alpha-quartz silica (No. 154), Ir interstitial (Ir$_{i}$), total magnetic moment 0 μB for q = -1 and 1 μB for q = -2, metastable configuration at q = -1 by DD-r2SCAN (remark: such values missed their lab check) → photon energy of vertical emission on electron capture at charge -1, if radiative 1.15 eV, vertical photoionization energy for electron emission from charge state -2 4.35 eV, vertical photoluminescence energy for hole capture at charge -2 6.23 eV, vertical photoionisation energy for hole release from charge state -1 9.43 eV